Computed values

Within r2SCAN+rVV10, LaY4As5 (space group C2/m, no. 12) is found to have a number of electrons in occupied 5d states per La atom of 2.0, a number of electrons in occupied 4f states per La atom of 0.2, a centroid of the occupied La 4f PDOS (E_F = 0) of -1.51 eV, a number of electrons in occupied 4d states per Y atom of 1.9, a number of electrons in occupied 4s states per As atom of 1.5 and a centroid of the occupied As 4s PDOS (E_F = 0) of -10.15 eV.

C14H12Br2N2Pb (space group C2/c) was studied in r2SCAN+rVV10, where its number of electrons in occupied 2p states per N atom equals 3.6, its occupied N 2p band center relative to the valence band maximum equals -4.57 eV, its number of electrons in occupied 1s states per H atom equals 0.7, its occupied H 1s band center relative to the valence band maximum equals -5.65 eV, its number of electrons in occupied 6s states per Pb atom equals 2.0 and its occupied Pb 6s band center relative to the valence band maximum equals -6.05 eV.

Within r2SCAN, MoCr2Si6 (space group C222, no. 21) is found to have a number of electrons in occupied 4d states per Mo atom of 5.8, an occupied Mo 4d band center relative to the valence band maximum of -3.56 eV, a number of electrons in occupied 3d states per Cr atom of 5.6, an occupied Cr 3d band center relative to the valence band maximum of -2.36 eV, a number of electrons in occupied 3p states per Si atom of 2.7 and an occupied Si 3p band center relative to the valence band maximum of -5.47 eV.

Within r2SCAN, HfGa2Al3 (space group P-4m2, no. 115) is found to have a number of electrons in occupied 3p states per Al atom of 1.9 and a centroid of the occupied Al 3p PDOS (E_F = 0) of -3.92 eV.

Ba3Cr2TaO9 (space group Ama2, no. 40) was studied in r2SCAN+U, where its number of electrons in occupied 2p states per O atom equals 5.1 and its occupied O 2p band center relative to the valence band maximum equals -2.96 eV.

K2BiScSe4 (space group P2/m, no. 10) was studied in r2SCAN+rVV10, where its number of electrons in occupied 4p states per Se atom equals 4.9 and its occupied Se 4p band center relative to the valence band maximum equals -1.89 eV.

Within r2SCAN+rVV10, C14H17N3O2 (space group P-1, no. 2) is found to have a number of electrons in occupied 2p states per N atom of 3.8 and an occupied N 2p band center relative to the valence band maximum of -4.24 eV.

A15 V3As (space group Pm-3n) was studied in r2SCAN, where its number of electrons in occupied 3d states per V atom equals 4.1, its centroid of the occupied V 3d PDOS (E_F = 0) equals -1.63 eV, its number of electrons in occupied 4s states per As atom equals 1.5, its centroid of the occupied As 4s PDOS (E_F = 0) equals -12.57 eV, its number of electrons in occupied 4p states per As atom equals 3.8 and its centroid of the occupied As 4p PDOS (E_F = 0) equals -4.96 eV.

Sr2Au4Ga3Sn (space group P-4m2, no. 115) was studied in r2SCAN, where its number of electrons in occupied 5d states per Au atom equals 9.6, its centroid of the occupied Au 5d PDOS (E_F = 0) equals -5.07 eV, its number of electrons in occupied 4s states per Ga atom equals 1.5, its centroid of the occupied Ga 4s PDOS (E_F = 0) equals -6.33 eV, its number of electrons in occupied 4p states per Ga atom equals 2.5 and its centroid of the occupied Ga 4p PDOS (E_F = 0) equals -3.03 eV.

Within r2SCAN, LaRh5Sb2 (space group Immm, no. 71) is found to have a number of electrons in occupied 5s states per Sb atom of 1.5, a centroid of the occupied Sb 5s PDOS (E_F = 0) of -10.52 eV, a number of electrons in occupied 5p states per Sb atom of 3.1 and a centroid of the occupied Sb 5p PDOS (E_F = 0) of -4.38 eV.

AlHS (space group Pnnm, no. 58) was studied in r2SCAN+rVV10, where its number of electrons in occupied 3p states per Al atom equals 1.6, its number of electrons in occupied 1s states per H atom equals 1.2, its occupied H 1s band center relative to the valence band maximum equals -1.85 eV, its number of electrons in occupied 3p states per S atom equals 4.7 and its occupied S 3p band center relative to the valence band maximum equals -2.36 eV.

Tl3La2AcSe6 (space group C2/m, no. 12) was studied in r2SCAN+rVV10, where its number of electrons in occupied 6s states per Tl atom equals 1.9, its occupied Tl 6s band center relative to the valence band maximum equals -4.46 eV, its number of electrons in occupied 6p states per Tl atom equals 0.9, its number of electrons in occupied 5d states per La atom equals 1.7, its number of electrons in occupied 4f states per La atom equals 0.2 and its occupied La 4f band center relative to the valence band maximum equals -1.48 eV.

Within r2SCAN, tin tungstate (SnWO4) (space group P2/c, no. 13) is found to have a number of electrons in occupied 2p states per O atom of 4.8 and an occupied O 2p band center relative to the valence band maximum of -3.92 eV.

Within r2SCAN, KBaGdWO6 (space group F-43m, no. 216) is found to have a number of electrons in occupied 3p states per K atom of 6.0, an occupied K 3p band center relative to the valence band maximum of -11.68 eV, a number of electrons in occupied 5p states per Ba atom of 5.9, an occupied Ba 5p band center relative to the valence band maximum of -10.94 eV, a number of electrons in occupied 5d states per Gd atom of 1.3 and an occupied Gd 5d band center relative to the valence band maximum of -2.60 eV.

Pb(OH)Br (space group Pnma) was studied in r2SCAN, where its number of electrons in occupied 6s states per Pb atom equals 1.9, its occupied Pb 6s band center relative to the valence band maximum equals -5.73 eV, its number of electrons in occupied 6p states per Pb atom equals 1.0, its occupied Pb 6p band center relative to the valence band maximum equals -2.50 eV, its number of electrons in occupied 2p states per O atom equals 4.9 and its occupied O 2p band center relative to the valence band maximum equals -3.37 eV.

SrPt4B4 (space group I4/m) was studied in r2SCAN, where its number of electrons in occupied 5d states per Pt atom equals 8.8, its centroid of the occupied Pt 5d PDOS (E_F = 0) equals -4.76 eV, its number of electrons in occupied 2p states per B atom equals 2.5 and its centroid of the occupied B 2p PDOS (E_F = 0) equals -5.07 eV.

Within r2SCAN, SrPtGa3 (space group I4mm, no. 107) is found to have a number of electrons in occupied 5d states per Pt atom of 9.1, a centroid of the occupied Pt 5d PDOS (E_F = 0) of -3.52 eV, a number of electrons in occupied 4s states per Ga atom of 1.2, a centroid of the occupied Ga 4s PDOS (E_F = 0) of -6.33 eV, a number of electrons in occupied 4p states per Ga atom of 2.2 and a centroid of the occupied Ga 4p PDOS (E_F = 0) of -3.13 eV.

dichromium phosphide (Cr2P) (space group Pnma, no. 62) was studied in r2SCAN, where its number of electrons in occupied 3d states per Cr atom equals 5.2, its centroid of the occupied Cr 3d PDOS (E_F = 0) equals -2.33 eV, its number of electrons in occupied 3p states per P atom equals 3.8 and its centroid of the occupied P 3p PDOS (E_F = 0) equals -5.02 eV.

double perovskite barium yttrium ruthenate was studied in r2SCAN, where its number of electrons in occupied 5p states per Ba atom equals 5.9, its occupied Ba 5p band center relative to the valence band maximum equals -11.38 eV, its number of electrons in occupied 4d states per Y atom equals 1.4, its occupied Y 4d band center relative to the valence band maximum equals -3.21 eV, its number of electrons in occupied 4d states per Ru atom equals 5.5 and its occupied Ru 4d band center relative to the valence band maximum equals -4.22 eV.

CaTa2Al4 (space group I4/mmm, no. 139) was studied in r2SCAN, where its number of electrons in occupied 5d states per Ta atom equals 4.2, its centroid of the occupied Ta 5d PDOS (E_F = 0) equals -1.88 eV, its number of electrons in occupied 3p states per Al atom equals 2.4 and its centroid of the occupied Al 3p PDOS (E_F = 0) equals -2.80 eV.

Within r2SCAN, MgFe2RuC (space group P4/mmm, no. 123) is found to have a number of electrons in occupied 3d states per Fe atom of 6.6, a centroid of the occupied Fe 3d PDOS (E_F = 0) of -2.82 eV, a number of electrons in occupied 4d states per Ru atom of 7.4, a centroid of the occupied Ru 4d PDOS (E_F = 0) of -2.54 eV, a number of electrons in occupied 2p states per C atom of 3.5 and a centroid of the occupied C 2p PDOS (E_F = 0) of -5.35 eV.

Within r2SCAN+U, Zn3Cr4PaO12 (space group Im-3, no. 204) is found to have a number of electrons in occupied 3d states per Zn atom of 9.9, a centroid of the occupied Zn 3d PDOS (E_F = 0) of -5.66 eV, a number of electrons in occupied 3d states per Cr atom of 4.1, a centroid of the occupied Cr 3d PDOS (E_F = 0) of -2.70 eV, a number of electrons in occupied 6d states per Pa atom of 1.5 and a centroid of the occupied Pa 6d PDOS (E_F = 0) of -4.58 eV.

Within r2SCAN+rVV10, KYMgSe3 (space group Cmcm, no. 63) is found to have a number of electrons in occupied 3p states per K atom of 6.0, an occupied K 3p band center relative to the valence band maximum of -13.13 eV, a number of electrons in occupied 4d states per Y atom of 1.8, a number of electrons in occupied 4p states per Se atom of 5.0 and an occupied Se 4p band center relative to the valence band maximum of -1.53 eV.

Within r2SCAN, Fe2WAl (space group P4/mmm, no. 123) is found to have a number of electrons in occupied 3d states per Fe atom of 6.8, a centroid of the occupied Fe 3d PDOS (E_F = 0) of -2.15 eV, a number of electrons in occupied 5d states per W atom of 5.0, a centroid of the occupied W 5d PDOS (E_F = 0) of -2.67 eV, a number of electrons in occupied 3p states per Al atom of 2.5 and a centroid of the occupied Al 3p PDOS (E_F = 0) of -3.75 eV.

Within r2SCAN+rVV10, C7H3Cl2NO4 (space group P-1) is found to have a number of electrons in occupied 2p states per C atom of 2.5, an occupied C 2p band center relative to the valence band maximum of -5.07 eV, a number of electrons in occupied 1s states per H atom of 0.6, an occupied H 1s band center relative to the valence band maximum of -6.23 eV, a number of electrons in occupied 2p states per O atom of 4.5 and an occupied O 2p band center relative to the valence band maximum of -3.73 eV.

SrIn (space group Pmma, no. 51) was studied in r2SCAN, where its number of electrons in occupied 5s states per In atom equals 1.6, its centroid of the occupied In 5s PDOS (E_F = 0) equals -5.23 eV, its number of electrons in occupied 5p states per In atom equals 2.7 and its centroid of the occupied In 5p PDOS (E_F = 0) equals -1.35 eV.

GdY2Mg3ZnGa2 (space group Amm2, no. 38) was studied in r2SCAN, where its number of electrons in occupied 3d states per Zn atom equals 10, its centroid of the occupied Zn 3d PDOS (E_F = 0) equals -7.27 eV, its number of electrons in occupied 4s states per Ga atom equals 1.3, its centroid of the occupied Ga 4s PDOS (E_F = 0) equals -6.10 eV, its number of electrons in occupied 4p states per Ga atom equals 3.0 and its centroid of the occupied Ga 4p PDOS (E_F = 0) equals -1.51 eV.

BiRhGeO6 (space group P-31c, no. 163) was studied in r2SCAN, where its number of electrons in occupied 4s states per Ge atom equals 0.6, its centroid of the occupied Ge 4s PDOS (E_F = 0) equals -7.85 eV, its number of electrons in occupied 4p states per Ge atom equals 0.9, its centroid of the occupied Ge 4p PDOS (E_F = 0) equals -5.33 eV, its number of electrons in occupied 2p states per O atom equals 4.9 and its centroid of the occupied O 2p PDOS (E_F = 0) equals -3.58 eV.

Ni3RhIr2 (space group Fddd) was studied in r2SCAN, where its number of electrons in occupied 3d states per Ni atom equals 8.8, its centroid of the occupied Ni 3d PDOS (E_F = 0) equals -2.02 eV, its number of electrons in occupied 4d states per Rh atom equals 8.2, its centroid of the occupied Rh 4d PDOS (E_F = 0) equals -3.41 eV, its number of electrons in occupied 5d states per Ir atom equals 7.9 and its centroid of the occupied Ir 5d PDOS (E_F = 0) equals -3.93 eV.

Within r2SCAN, CuScSnS3 (space group Pnma, no. 62) is found to have a number of electrons in occupied 3d states per Cu atom of 9.7, an occupied Cu 3d band center relative to the valence band maximum of -1.90 eV, a number of electrons in occupied 3d states per Sc atom of 1.7, a number of electrons in occupied 5s states per Sn atom of 1.8, an occupied Sn 5s band center relative to the valence band maximum of -5.39 eV and a number of electrons in occupied 5p states per Sn atom of 1.7.

Within r2SCAN+rVV10, C11H8Br2 (space group P-1, no. 2) is found to have a number of electrons in occupied 2p states per C atom of 3.1, a number of electrons in occupied 1s states per H atom of 0.7, an occupied H 1s band center relative to the valence band maximum of -5.93 eV, a number of electrons in occupied 4p states per Br atom of 5.1 and an occupied Br 4p band center relative to the valence band maximum of -2.58 eV.

Within r2SCAN, YScIrPd (space group F-43m, no. 216) is found to have a number of electrons in occupied 4d states per Pd atom of 9.3 and a centroid of the occupied Pd 4d PDOS (E_F = 0) of -3.59 eV.